| Crystal | Case | Method | Remark | Result |
|---|---|---|---|---|
| N,N'-dimethylacetamidinate (Me-amd) dissociation Al(Me-amd)Cl2* → AlCl2* + Me-amd* on Al/Ru-terminated RuAl(110) | Me-amd: N,N'-dimethylacetamidinate | RPBE//rev-vdW-DF2 | this method puts whole depositions too far uphill | reaction energy (each species adsorbed separately) -0.18 eV |
| the reaction CH3CH2C* → CH3CHC* + H* on Si/Ti-terminated C54-TiSi2(131) (axes a < b < c) | - | r2SCAN+rVV10//rev-vdW-DF2 | not checked against measurements | reaction energy (each species adsorbed separately) 0.31 eV |
| F-terminated m-ZrO2(-111) (18.0 F nm⁻²) | ligand transfer F* + SiCl(CH3)3 → Cl* + SiF(CH3)3, which hands Cl to a top Zr atom (originally bonded to 5 F and 3 O), surface area of 1.33 nm² per cell | HSE06-D3(BJ)//r2SCAN+rVV10 | not checked against measurements; other bonds change too; the product has a lower form; the starting site has a lower form; the surface is metastable, as it has a lower form | reaction energy (from the separated reactants to the separated products) 0.74 eV; desorption energy of the gaseous product 1.40 eV |
| reaction N2H4* → 2 NH2* on Ru(10-15) precovered with 2.4 Me-amd per nm² | 1.69 nm² cell, Me-amd: N,N'-dimethylacetamidinate | r2SCAN+rVV10//rev-vdW-DF2 | not checked against measurements | reaction energy (each species adsorbed separately) -2.22 eV |
| SiHI2–H bond-breaking step SiH2I2* → SiHI2* + H* on Si-terminated NbSi2(10-12) with 3.9 N(CH3)2 nm⁻² preadsorbed | in-plane cell area 1.53 nm² | optB88-vdW//rev-vdW-DF2 | not checked against measurements; an adsorbed state may be short-lived; it may split as it lands; the surface itself rearranges; a bond is so stretched that an adsorbate may be little more than its pieces; the layer rearranges into a higher form than its reference, and a lower one may exist | reaction energy (each species adsorbed separately) -0.48 eV |
| SiH3CH3* → CH3* + SiH3* step on the Ni/Si-terminated NiSi(010) slab (bulk axes ordered b < a < c) | - | rev-vdW-DF2 | not checked against measurements; a pose with a barely broken bond is lower | reaction energy (each species adsorbed separately) -0.47 eV |
| NO* decomposition into N* and O* on the Al-terminated (110) surface of D0₂₃-structured ZrAl3 | - | r2SCAN+rVV10//rev-vdW-DF2 | not checked against measurements | reaction energy (each species adsorbed separately) -3.69 eV |
| HCOOH* → HCO* + OH* over Mo(110) precovered with acetylacetonate at 2.3 nm⁻² | 1.75 nm² cell, acac: acetylacetonate | optB88-vdW//rev-vdW-DF2 | not checked against measurements; the layer rearranges into a higher form than its reference, and a lower one may exist; the layer rearranges into a lower form than its reference; the layer has a lower arrangement that the search missed | reaction energy (each species adsorbed separately) -1.46 eV |
| Si2H6* → 2 SiH3* on Si-terminated Mo3Si(110) with 17.7 nm⁻² of preadsorbed F | in-plane cell area 1.35 nm² | RPBE//rev-vdW-DF2 | not checked against measurements; the surface itself rearranges; it may split as it lands; the layer rearranges into a higher form than its reference, and a lower one may exist | reaction energy (each species adsorbed separately) 3.82 eV |
| the reaction Cu(dmap)* → Cu* + dmap* on Al/Cu-terminated η2-CuAl(001) (axes b < c < a) | dmap: 1-dimethylamino-2-propoxide | rev-vdW-DF2 | this method puts whole depositions too far uphill | reaction energy (each species adsorbed separately) 0.02 eV |
| BSG (Si30B8O72, B:Si = 4:15) | reaction Si-O + HCl → Si-Cl + H-O of one molecule with one Si-O bond, for one reaction site picked to give a low-energy transition state, where O joining 1 B and 1 Si at 136° is displaced from Si bonded to 4 O, breaking a 1.62 Å bond | rev-vdW-DF2 on r2SCAN+rVV10 geometries | the same calculation in r2SCAN+rVV10 missed its lab check on reaction energies; the glass is a bond-switching model | reaction energy (from the free gas and the empty glass, negative if favourable) 0.01 eV |
| H2* → 2 H* on aluminum/cobalt-terminated CoAl(110) precovered with 7.7 CH3* per square nanometre | in-plane cell area 0.91 nm² | RPBE//rev-vdW-DF2 | not checked against measurements; it may split as it lands | reaction energy (each species adsorbed separately) -0.63 eV |